| compound | space group | system | functional | remark | result |
|---|---|---|---|---|---|
| Pd3Se | I-4 | - | HSE06 | - | DOS near EF (about ±0.4 eV) 0.288 states/eV per atom |
| orthorhombic Al₅WTi₆ | Cmmm | (010) face, 12.3 Å thin film | r2SCAN | - | γ_surf 1.9 J m⁻² |
| trigonal WMn₂Ba₃O₉ | P3̄m1 | - | r2SCAN | - | largest local magnetic moment (spin contribution) 3.579 μ_B |
| Cd2Zn3S4Se | Imm2 | - | LDA | doubtful: it includes the strain energy of another functional's geometry | heat of formation -0.8 eV/atom |
| orthorhombic Al₂NiTi | Cmcm | (001) face, 12.5 Å thin film | r2SCAN+rVV10 | - | DOS near EF (about ±0.2 eV) 0.702 states/eV per atom |
| Ga₂IrSc | - | (110)-oriented film, thickness: approx. 8 Å, indexing: ordered cell, substitution: Hf for outermost Sc | mBEEF | - | work function 3.9 eV |
| trigonal Ni₅Co₃Ru₂ | P3m1 | - | PBEsol | - | lattice parameter a 2.537 Å; cell length c 20.05 Å |
| orthorhombic Cu₂CaO₃ | Pmmn | Ni on the Ca site (Ni_{Ca}), on 1 of 8 sublattice sites | PBEsol | - | largest local magnetic moment (spin contribution) 1.325 μ_B |
| monoclinic Y₅Ge₂O₁₂ | C2/m | Se on the O site (Se_{O}) (site 3 of 4), on 1 of 24 sublattice sites | SevenNet-l3i5 (machine-learned potential) | - | substitution energy 2.6 eV |
| tetragonal Ni₈Mo | I4/mmm | (100) face, 11.2 Å thin film | HSE06 | doubtful: it includes the strain energy of another functional's geometry | γ_surf 2.5 J m⁻² |
| trigonal AlMo₂ | P3̄m1 | neutral Al vacancy (V_{Al}), 27-site supercell | HISS | - | DOS near EF (about ±0.4 eV) 0.365 states/eV per atom |
| Y3Au2Zn | P4/mmm | (110) surface, 7.5 Å film | PBEsol | - | work function 3.5 eV |
| tetragonal Ni₄MgP₂ | P4₂/mnm | Al on the Mg site (Al_{Mg}), on 1 of 4 sublattice sites | LDA | - | DOS near EF (about ±0.4 eV) 0.522 states/eV per atom |
| tetragonal sodium zinc arsenate | I4̄ | (100) face, 10.2 Å thin film | r2SCAN | - | γ_surf 0.7 J m⁻² |
| orthorhombic BiSn₂Sr₂ | Cmmm | (110) face, 13.1 Å thin film | HSE06 | - | DOS near EF (about ±0.2 eV) 0.342 states/eV per atom |
| orthorhombic GaTlPd₄Nb₂ | Pmmm | - | BEEF-vdW | - | calculated band gap 0.0 eV |